DFT results

Calculations on the reaction O-AlMe2* + H2O → O-AlMe(OH)* + CH4 (co-reactant's ligand exchange; following O-H* + AlMe3 → O-AlMe2* + CH4; the grafted Al is bonded to one O and one OH of the surface) on amorphous HfO<sub>2</sub> surface with an OH density of 6.7 nm⁻² (A = 1.19 nm² per surface cell) with HSE06-D3(BJ)//r2SCAN+rVV10 (remark: r2SCAN+rVV10 missed its lab check on barriers; a higher saddle may lie on the way; one patch of a glass that a learned potential made; the barrier may be largely the molecule's release from another site) yield an energy barrier from a local minimum to a saddle point, largest along the path of 0.92 eV, a relative energy of the transition state (zero = separated reactants) of 0.22 eV and an overall reaction barrier, maximum energy rise from any state to a subsequent state, including product desorption of 0.92 eV.
With ωB97M-V//r2SCAN+rVV10, we obtain for the reaction O-Hf(NMe2)3* + H2O → O-Hf(NMe2)2(OH)* + HNMe2 (co-reactant's ligand exchange; following O-H* + Hf(NMe2)4 → O-Hf(NMe2)3* + HNMe2; the grafted Hf is bonded to one O and one OH of the surface) on amorphous Ta2O5 with 4.7 OH per nm² (1.27 nm² cell) (remark: r2SCAN+rVV10 missed its lab check on barriers; a barrierless path may exist; a lower path may exist; one patch of a glass that a learned potential made; the starting surface has a lower form) an E<sub>a</sub> from the adsorbed state of 0.07 eV and a relative energy of the transition state (zero = separated reactants) of -0.59 eV.
With r2SCAN+rVV10, we obtain for the reaction Sn-O + HF → Sn-F + H-O of one molecule with one Sn-O bond in amorphous ZnSnO3 (at the bond with the lowest transition state found) (remark: barely checked against measurements; a learned potential made the glass; probably about 0.2 eV too low, to judge by coupled cluster on molecules; the search is unsure in glasses with a metal; the molecule may have easier ways to react; the attacked bond doesn't fully break) a barrier to reaction from the molecule's energetically most favourable state beside the bond of 0.25 eV.
Calculations on the reaction O-Ni(dmamp)* + H2O → O-Ni(OH)* + Hdmamp (co-reactant's ligand exchange; following O-H* + Ni(dmamp)2 → O-Ni(dmamp)* + Hdmamp; the grafted Ni is bonded to one O and one OH of the surface; dmamp = 1-dimethylamino-2-methyl-2-propoxo) on α-cristobalite SiO2(101) with 4.9 single silanols per nm² (1.63 nm² cell) with ωB97M-V//r2SCAN+rVV10 (remark: r2SCAN+rVV10 missed its lab check on barriers; a lower path may exist; a spin crossing wasn't calculated; the reference surface isn't in its lowest form; the reference surface relaxed to a lower form) yield an E<sub>a</sub> from the adsorbed state of 0.52 eV, an energy barrier of the reverse surface reaction, from adsorbed products of 0.30 eV and an overall reaction barrier, maximum energy rise from any state to a subsequent state, including product desorption of 1.68 eV.
With r2SCAN+rVV10, we obtain for the reaction F* + H* → HF(g) (recombinative desorption) at two top atoms that face each other across a trough (Ge-F and Sn-H) on otherwise hydrogen-covered germanium (110) surface (A = 1.36 nm² per surface cell) (remark: this method missed its lab check on barriers) a ΔE‡ of 1.18 eV, an energy barrier of the reverse surface reaction, from adsorbed products of 0.02 eV and an overall reaction barrier, maximum energy rise from any state to a subsequent state, including product desorption of 1.77 eV.
With RPBE//r2SCAN+rVV10, we obtain for the reaction Ge2H5* + H* → GeH2* + GeH4(g) (elimination from an adsorbed fragment; the group's GeH3 leaves with the other site's H, and its Ge atom bonds to that site) at two bonded surface atoms (Ge-Ge2H5 and Ge-H) on otherwise passivated Si(110):H surface (in-plane supercell area of 1.25 nm²) (remark: not checked against measurements; the saddle may be that of another motion) a ΔE‡, largest minimum-to-saddle rise of 2.04 eV and a backward barrier, taken as the largest minimum-to-saddle rise of 0.60 eV.
Calculations on the reaction N2H4(g) → NH2* + NH2* (dissociative adsorption; NH2 goes to the Ga atom and NH2 to the N atom) at two top atoms that face each other across a trough (bare Ga and bare N) on bare GaN(10-10) (A = 1.32 nm² per surface cell) with RPBE//r2SCAN+rVV10 (remark: r2SCAN+rVV10 missed its lab check on barriers) yield an E<sub>a</sub> from the adsorbed state of 2.24 eV, a relative energy of the transition state (zero = separated reactants) of 1.02 eV and a reverse activation energy of 1.88 eV.
Calculations on the etch step (*Ge)2(*GeH)Ge(SH) + HCl(g) → (*Ge)2(*GeH)GeCl + H2S(g) (HCl replacing SH) on Ge(100)-(2×1) fully covered by SH–Ge–Ge–H dimers, all oriented the same way within the row (at the Ge that loses its 2.27 Å bond, starting from S at 2.27 Å and Ge at 2.45, 2.46, 2.51 Å, 1.28 nm² surface cell) with RPBE//r2SCAN+rVV10 (remark: r2SCAN+rVV10 missed its lab check on barriers) yield an E<sub>a</sub> (from the adsorbed state) of 0.97 eV, a transition state energy E<sub>TS</sub> referenced to the free reactants of 0.95 eV and a backward activation energy E<sub>a</sub>,b (adsorbed products as reference) of 1.08 eV.
Calculations on the reaction N-Zr(C5H5)(NH2)(NMe2)* + NH3 → N-Zr(C5H5)(NH2)2* + HNMe2 (co-reactant's ligand exchange; following N-H* + ZrCp(NMe2)3 → N-Zr(C5H5)(NMe2)2* + HNMe2 and then N-Zr(C5H5)(NMe2)2* + NH3 → N-Zr(C5H5)(NH2)(NMe2)* + HNMe2; the grafted Zr is bonded to one NH of the surface) on β-Si<sub>3</sub>N<sub>4</sub>(0001) with respective NH<sub>2</sub> and NH surface densities of 6.0 and 6.0 nm⁻² (in-plane supercell area of 1.50 nm²) with RPBE//r2SCAN+rVV10 (remark: r2SCAN+rVV10 missed its lab check on barriers) yield an activation energy E<sub>a</sub> measured from the adsorbed state of 1.33 eV, a transition state energy E<sub>TS</sub> referenced to the non-interacting reactants of 1.34 eV and a reverse energy barrier from the product state before desorption of 0.29 eV.
Calculations on the reaction O-H* + (O)2TaCl3* → (O)3TaCl2* + HCl (later ligand exchange; following O-H* + TaCl5 → O-TaCl4* + HCl and then O-H* + O-TaCl4* → (O)2TaCl3* + HCl; the grafted Ta is bonded to two O and one OH of the surface) on hydroxylated α-Al<sub>2</sub>O<sub>3</sub>(0001) with 15.3 bridging OH per nm² (in-plane supercell area of 1.37 nm²) with r2SCAN+rVV10 (remark: this method missed its lab check on barriers) yield a reaction barrier of 1.00 eV, an E<sub>a</sub>,rev from an intermediate of 0.17 eV and an effective barrier with desorption included (largest climb from any state to a later one along the reaction path) of 1.54 eV.
Calculations on the reaction H(g) + NH2* → NH* + H2(g) (abstraction by a radical) at a surface C atom on otherwise H-covered diamond(001)-2×1 (a neighbouring C bears H, 1.01 nm² cell) with RPBE//r2SCAN+rVV10 (remark: r2SCAN+rVV10 missed its lab check on barriers) yield an E<sub>a</sub> from the adsorbed state of 0.10 eV, a relative energy of the transition state (zero = separated reactants) of 0.17 eV, an energy barrier of the reverse surface reaction, from adsorbed products of 0.62 eV and an overall reaction barrier, maximum energy rise from any state to a subsequent state, including product desorption of 0.17 eV.
With r2SCAN+rVV10, we obtain for the ligand transfer F* + Ga(CH3)3 → CH3* + GaF(CH3)2, which hands CH3 to a top Hf atom (originally bonded to 6 F) on HfF<sub>4</sub>(100) slab (surface area of 1.52 nm² per cell) (remark: this method missed its lab check on barriers; a lower path may exist) an E<sub>a</sub> from the adsorbed state of 0.16 eV, an apparent activation barrier relative to the separated reactants of -0.91 eV and a transition-state energy relative to the adsorbed products of 0.21 eV.
Calculations on the reaction SiH3CH3(g) → SiH2CH3* + H* (dissociative adsorption) at the two atoms of one dimer (bare Si and bare Si) on 3C-SiC(001) (2×1), H-covered apart from the site (A = 1.52 nm² per surface cell) with RPBE//r2SCAN+rVV10 (remark: r2SCAN+rVV10 missed its lab check on barriers) yield an E<sub>a</sub> from the adsorbed state of 0.26 eV, a relative energy of the transition state (zero = separated reactants) of 0.25 eV and a reverse activation energy of 2.45 eV.
With RPBE//r2SCAN+rVV10, we obtain for the etch step *RuF3 + *F → RuF4(g) (the Ru is an adatom, and takes F from the terrace) on RuAl(110) with 9.0 F per nm² on its terrace (1.00 nm² cell) (remark: not checked against measurements; a structure isn't fully relaxed; includes a rearrangement of the surface; its electronic state is in doubt; other bonds change too; r2SCAN+rVV10's magnetism here may be an artefact; the saddle may be that of another motion) an activation energy referenced to the starting configuration of the path of 1.79 eV.
With RPBE//r2SCAN+rVV10, we obtain for the reaction Si-H* + CoCp2 → Si-C5H5* + CoH(C5H5) (ligand's swap with surface hydrogen) on H-terminated Si(100)-(2×1) with one H per dimer atom (A = 1.18 nm² per surface cell) (remark: not checked against measurements; a spin crossing wasn't calculated) an E<sub>a</sub> from the adsorbed state of 1.97 eV, a relative energy of the transition state (zero = separated reactants) of 2.25 eV, an E<sub>a</sub>,rev (largest minimum-to-saddle rise) of 0.81 eV and an overall reaction barrier, maximum energy rise from any state to a subsequent state, including product desorption of 2.28 eV.
With r2SCAN+rVV10, we obtain for the ligand transfer F* + HI → I* + HF, which hands I to a top Ga atom (originally bonded to 5 F) on GaF<sub>3</sub>(01-12) at its fivefold site (surface area of 2.01 nm² per cell) (remark: this method missed its lab check on barriers; a barrierless path may exist; a lower path may exist; the saddle may be that of another motion) an E<sub>a</sub> from the adsorbed state of 0.84 eV, an apparent activation barrier relative to the separated reactants of -0.15 eV and a transition-state energy relative to the adsorbed products of 0.07 eV.
Calculations on the reaction Al(CH3)3(g) → Al(CH3)2* + CH3* (dissociative adsorption; Al(CH3)2 goes to the Sb atom and CH3 to the Al atom) at two bonded surface atoms (bare Al and bare Sb) on bare AlSb(110) (A = 1.61 nm² per surface cell) with rev-vdW-DF2//r2SCAN+rVV10 (remark: r2SCAN+rVV10 missed its lab check on barriers) yield an E<sub>a</sub> from the adsorbed state of 0.12 eV, a relative energy of the transition state (zero = separated reactants) of -0.85 eV and a reverse activation energy of 0.35 eV.
Calculations on the reaction SiHMe3 → SiMe3* + H* (dissociative adsorption) on clean (111) surface of Al (A = 1.10 nm² per surface cell) with r2SCAN+rVV10 (remark: this method missed its lab check on barriers) yield an E<sub>a</sub> from the adsorbed state of 0.80 eV, a relative energy of the transition state (zero = separated reactants) of 0.41 eV, a reverse activation energy of 0.32 eV and an overall energy barrier (largest rise from any state to a later one) of 0.80 eV.
With RPBE//r2SCAN+rVV10, we obtain for the reaction WF5* → WF4* + F* (further dissociation; following WF6 → WF5* + F*; the grafted W is bonded to one Pt of the surface) on clean (111) surface of Pt (A = 1.07 nm² per surface cell) (remark: not checked against measurements; its electronic state is in doubt) a ΔE‡ of 1.13 eV and a reverse activation energy of 0.13 eV.
Calculations on the reaction ZnEt2 → ZnEt* + Et* (dissociative adsorption) on clean (110) surface of Nb (A = 1.23 nm² per surface cell) with rev-vdW-DF2//r2SCAN+rVV10 (remark: r2SCAN+rVV10 missed its lab check on barriers) yield an E<sub>a</sub> from the adsorbed state of 0.07 eV, a relative energy of the transition state (zero = separated reactants) of -1.42 eV and a reverse activation energy of 1.05 eV.
Calculations on the etch step *AlF + HCl(g) → *AlF-Cl + H (on 1 N), where Cl is shared with Al (HCl splitting its H-Cl bond) on AlN(0001) at 0.75 monolayer F coverage (per outermost Al atom) (at a site with one Al that starts bonded to F at 1.67, N at 1.91, N at 1.93 and N at 1.93 Å, 1.00 nm² cell) with HSE06-D3(BJ)//r2SCAN+rVV10 (remark: not checked against measurements; a higher saddle may lie on the way; a lower path may exist; the molecule first splits at other atoms; the polar slab has an unscreened field; the saddle covers only a later part of the step) yield an E<sub>a</sub> (from the adsorbed state) of 1.52 eV and a transition state energy E<sub>TS</sub> referenced to the free reactants of 0.32 eV.
Calculations on the reaction B-N + HCl → B-Cl + H-N of one molecule with one B-N bond in amorphous sp²-bonded BN (at one 1.44 Å bond picked for a low transition state, with the attacked B bonded to 3 N, and the leaving N to 3 B at angles of 106° and 112° to the bond) with r2SCAN on r2SCAN+rVV10 geometries (remark: barely checked against measurements; the glass is a bond-switching model; probably about 0.2 eV too low, to judge by coupled cluster on molecules; the highest of 2 saddles; next to no barrier is left with zero-point energy) yield a barrier to reaction from the molecule's energetically most favourable state beside the bond of 0.02 eV.
Calculations on the reaction H2O(g) → OH* + H* (dissociative adsorption; OH goes to the In atom and H to the P atom) at two bonded surface atoms (bare In and bare P) on clean (2×2)-reconstructed InP(111)A surface (A = 1.80 nm² per surface cell) with r2SCAN+rVV10 (remark: this method missed its lab check on barriers) yield an E<sub>a</sub> from the adsorbed state of 1.10 eV, a relative energy of the transition state (zero = separated reactants) of 0.54 eV and a reverse activation energy of 0.87 eV.
Calculations on the reaction NH2* → NH* + H* (ligand's decomposition on a metal; following NH3 → NH2* + H) on clean (111) surface of Cu (A = 0.88 nm² per surface cell) with r2SCAN+rVV10 (remark: not checked against measurements) yield a ΔE‡ of 1.42 eV and a reverse activation energy of 0.96 eV.